First-principles data

| crystal | space group | system | method | remark | surface energy [J/m2] | experimental value |
|---|---|---|---|---|---|---|
| Mo2C | P-31m | (10-10) surface, 13.5 Å film | DFT-PBEsol | - | 3.42 | - |
| orthorhombic Zr$_2$CuSi$_4$ | Cmcm, orthorhombic | (001) surface, slab thickness = 7.3 Å | DFT (LDA) | doubtful: it includes the strain energy of another functional's geometry | 2.06 | - |
| monoclinic Ba$_3$Ga$_2$Si$_4$ | C2/m, monoclinic | (110) surface, slab thickness = 7.9 Å | PET-OMat-S (machine-learned potential) | - | 0.54 | - |
| Y3Sc2AlN6 | C2/m | (010) surface, 4.9 Å film | r2SCAN+rVV10 | - | 3.00 | - |
| trigonal NaLi$_2$LaP$_2$ | P$\bar{3}$m1, trigonal | (10$\bar{1}$0) surface, slab thickness = 11.1 Å | DFT-r2SCAN | - | 1.24 | - |
| monoclinic CaZr$_5$N$_6$ | C2/m, monoclinic | (010) surface, slab thickness = 14.6 Å | DFT-r2SCAN | - | 3.19 | - |
| orthorhombic MgCdZn$_3$Te$_5$ | Imm2, orthorhombic | (100) surface, slab thickness = 6.6 Å | DFT-r2SCAN | - | 0.34 | - |
| aragonite (CaCO$_3$) | - | (001) surface, slab thickness = 7.9 Å | r2SCAN+D3(BJ) | - | 0.86 | CaCO3 (R-3c): surface energy 0.23 J/m² (single crystal, 298 K) |
| monoclinic IrSiTe | P2$_1$/c, monoclinic | (100) surface, slab thickness = 11.5 Å | DFT-HSE06 | - | 0.89 | - |
| rhombohedral NaMnCl$_3$ | R$\bar{3}$, rhombohedral | (0001) surface, slab thickness = 12.3 Å | DFT-PBEsol | - | 0.09 | - |
| Zr2Ta3Si4 | P21/c | (010) surface, 13.6 Å film | r2SCAN+SOC | doubtful: it includes the strain energy of another functional's geometry | 2.63 | - |
| cubic CsBH$_4$ | F$\bar{4}$3m, cubic | (110) surface, slab thickness = 12.8 Å | PET-MAD-S 1.6 (machine-learned potential) | - | 0.21 | - |
| marrite (AgPbAsS$_3$) | - | (001) surface, slab thickness = 3.6 Å | DFT-HSE06 | - | 0.15 | - |
| tetragonal SrS$_3$ | P$\bar{4}$2$_1$m, tetragonal | (100) surface, slab thickness = 10.0 Å | DFT (LDA) | doubtful: it includes the strain energy of another functional's geometry | 0.52 | - |
| SrCaPtAu | F-43m | (110) surface, 5.1 Å film | DFT-HSE06 | doubtful: it includes the strain energy of another functional's geometry | 0.48 | - |
| cubic FeRhPdZn | F$\bar{4}$3m, cubic | (110) surface, slab thickness = 6.3 Å | DFT-PBEsol | - | 1.90 | - |
| tetragonal Ca$_2$Mg$_3$La | P4/mmm, tetragonal | (110) surface, slab thickness = 11.0 Å | MS-PBEl | doubtful: it includes the strain energy of another functional's geometry | 0.63 | - |
| orthorhombic InAl$_2$NP$_2$ | Imm2, orthorhombic | (100) surface, slab thickness = 9.4 Å | r2SCAN+D4 | - | 1.14 | - |
| tetragonal Mg$_5$Sc$_3$ | I4/mmm, tetragonal | (100) surface, slab thickness = 5.0 Å | DFT-r2SCAN | - | 1.00 | - |
| tetragonal SrCa$_2$Au | P4mm, tetragonal | (110) surface, slab thickness = 8.0 Å | DFT-PBEsol | - | 0.54 | - |
| trigonal SrRuNiO$_6$ | P312, trigonal | (11$\bar{2}$0) surface, slab thickness = 10.0 Å | DFT-HSE06 | doubtful: it includes the strain energy of another functional's geometry | 0.28 | - |
| tetragonal Sr$_5$Se$_4$Te | I4/m, tetragonal | (001) surface, slab thickness = 9.4 Å | MACE-MPA-0 (machine-learned potential) | - | 0.32 | - |
| tetragonal CoPt$_4$ | I4/m, tetragonal | (110) surface, slab thickness = 12.9 Å | DFT-HSE06 | doubtful: it includes the strain energy of another functional's geometry | 2.25 | - |
| alpha-quartz GeO2 | P3121 | (10-11) surface, 10.3 Å film | r2SCAN+D3(BJ) | - | 1.57 | - |
| Rb2CaCl2I2 | I4/mmm | (100) surface, 5.3 Å film | HSEsol | doubtful: it includes the strain energy of another functional's geometry | 0.17 | - |
| orthorhombic CaYCu$_2$Ga$_4$ | Amm2, orthorhombic | (110) surface, slab thickness = 7.1 Å | SevenNet-l3i5 (machine-learned potential) | - | 0.98 | - |
| rhombohedral Cs$_4$RbCuSb$_2$ | R$\bar{3}$m, rhombohedral | (11$\bar{2}$0) surface, slab thickness = 12.7 Å | r2SCAN+rVV10 | - | 0.29 | - |
| Sc4PdNi3 | R-3m | (10-10) surface, 3.9 Å film | HSEsol | doubtful: it includes the strain energy of another functional's geometry | 1.61 | - |
| hexagonal RaO | P6$_3$/mmc, hexagonal | (11$\bar{2}$0) surface, slab thickness = 15.5 Å | DFT-HSE06 | - | 0.50 | - |
| Hf3Ti2N5 | I4/mmm | (110) surface, 8.8 Å film | DFT-PBEsol | - | 1.60 | - |
| tetragonal Ti$_5$Mn$_4$Co | P4/mmm, tetragonal | (110) surface, slab thickness = 8.3 Å | SevenNet-l3i5 (machine-learned potential) | - | 1.90 | - |
| monoclinic Ga$_4$Al$_2$AsSb$_5$ | C2, monoclinic | (100) surface, slab thickness = 6.4 Å | DFT-HSE06 | - | 0.63 | - |